Calculated properties

the reaction Al(CH3)3* → Al(CH3)2* + CH3* on Ru(0001) precovered with 13.8 Al per nm², 1.02 nm² cell by r2SCAN+rVV10//rev-vdW-DF2 (remark: the same calculation in rev-vdW-DF2 missed its lab check on clean surfaces' barriers; the surface itself rearranges; the top lies below the separated reactants or products) -> E_TS relative to the gas-phase reactant -0.71 eV
reaction MoCp(CO)2(NO)* → MoCp(CO)(NO)* + CO* on Mo(110) precovered with 1.1 (Cp) per nm², periodic surface cell of 1.75 square nanometres by RPBE//rev-vdW-DF2 (remark: the barrier may be too high, as the path starts above the reactants' lowest state) -> E_TS relative to the gas-phase reactant -2.86 eV